{"compound": "Zr2MgO2N2", "space_group": "F-43m", "method": "HSE06", "calculated band-gap energy [eV]": 3.42}